r2SCAN with HSE06 band edges run on ErH2/AlN(000-1) interface (remark: this method failed its lab check; 4f levels left out) finished: electron barrier = 2.34 eV, hole barrier = 3.27 eV
r2SCAN with HSE06 band edges run on Tl/ZnTe(110) interface (remark: this method failed a lab check: a barrier's change between two contacts on one III–V crystal; this method failed a lab check: a barrier's change between two nitrides or other such compounds on Si or Ge) finished: electron barrier = 1.25 eV, hole barrier = 0.71 eV
r2SCAN+rVV10 with HSE06 band edges run on AuSn(10-10) contact to tetragonal BaTiO3(100) (remark: this method failed a lab check: a barrier's change between two metals on one substrate) finished: electron barrier = 0.13 eV, hole barrier = 3.16 eV
r2SCAN+rVV10 with HSE06 band edges run on Na(110)/ZrO2(100) (polar orthorhombic hafnia structure) interface finished: electron barrier = 0.82 eV
r2SCAN with HSE06 band edges run on YH2/Si(111) interface (remark: this method failed its lab check) finished: electron barrier = 0.23 eV, hole barrier = 0.89 eV
r2SCAN with HSE06 band edges run on Zr3Au on ZnO(10-10) (remark: this method failed its lab check) finished: electron barrier = -0.39 eV, hole barrier = 2.88 eV
r2SCAN with HSE06 band edges run on Hf3Si2 on Si(001), with segregated Ir (remark: this method failed its lab check) finished: electron barrier = 0.47 eV, hole barrier = 0.65 eV
r2SCAN+rVV10 with HSE06 band edges run on LaMg3(111) contact to Tl2O(0001) (remark: this method failed a lab check: a barrier's change between two metals on one substrate) finished: electron barrier = -0.29 eV, hole barrier = 1.25 eV
r2SCAN with HSE06 band edges run on Ti2N on c-BN(001) (remark: this method failed its lab check) finished: electron barrier = 3.43 eV, hole barrier = 2.35 eV
r2SCAN with HSE06 band edges run on YIn/GaAs(110) interface (remark: this method failed its lab check) finished: electron barrier = 0.46 eV, hole barrier = 0.76 eV
r2SCAN+rVV10 with HSE06 band edges run on Pm-3m MgPd(100) on P21 HfZrO4(001) [ferroelectric hafnia (100)] (remark: this method failed a lab check: a barrier's change between two metals on one substrate) finished: electron barrier = 1.00 eV, hole barrier = 4.72 eV
r2SCAN+rVV10 with HSE06 band edges run on In(101)/C(111) (diamond structure) interface finished: electron barrier = 3.78 eV
r2SCAN+rVV10 with HSE06 band edges run on Y(0001)/ZrO2(001) (tetragonal zirconia structure) interface finished: electron barrier = 0.87 eV
r2SCAN with HSE06 band edges run on TiPt8/β-Ga2O3(001) interface (remark: this method failed its lab check) finished: electron barrier = 0.79 eV, hole barrier = 3.39 eV
r2SCAN with HSE06 band edges run on ScNi2Ga/InAlP2(001) interface (remark: this method failed its lab check) finished: electron barrier = 0.91 eV, hole barrier = 1.32 eV
r2SCAN with HSE06 band edges run on RhGe/β-Ga2O3(001) interface (remark: this method failed its lab check) finished: electron barrier = 0.89 eV, hole barrier = 3.30 eV